First-principles data

[HSE06 ΔSCF on r2SCAN+rVV10 geometries] a-SiO2 (4.1 OH/nm²), C atom (in C2H6NSn; bonded to 3 H and N; one of 2 alike) of the adsorbed product of the step O-H* + (O)2Sn(NMe2)2* → (O)3Sn(NMe2)* + HNMe2 (earlier: Sn(NMe2)4 binds at O-H and loses NMe2 as HNMe2, then the grafted group loses NMe2 as HNMe2 to another O-H), at a coverage of 0.69/nm² (remark: not checked against measurements; one small patch, and a learned potential made the glass; the surface is metastable, as it has a lower form; the product may have lower forms): C 1s core-level shift relative to C bonded to 3 H and N in gas-phase Sn(NMe2)4 = 0.36 eV
[PBEsol ΔSCF on r2SCAN+rVV10 geometries] Ru(0001)-p(2×2)-O (θ = 1/4, hcp sites), C atom (bonded to 3 H and C) of intact adsorbed Si(nPr)Cl3, at a coverage of 0.99/nm² (remark: not checked against measurements; at best metastable, as a reacted form is lower): core-level C 1s binding-energy shift (relative to C bonded to 3 H and C in gaseous Si(nPr)Cl3, after adding the adsorbate-free surface's work function) = -1.38 eV